formula & case & method & remark & theoretical energy gap between the highest occupied and lowest unoccupied bands of the doped cell on the k-point mesh [eV] \\
\hline
InGaZnO4 (R3m) with S on 2.78% of the O sites (1.4×10²¹ cm⁻³) & crystal with Ga and Zn in separate layers, periodic array of neutral dopants, site beside 1 Ga and 3 Zn, at the undoped r2SCAN lattice, site symmetry m, no spin-orbit coupling & r2SCAN & not checked against measurements; another form is close in energy, and other methods may prefer it & 1.563 \\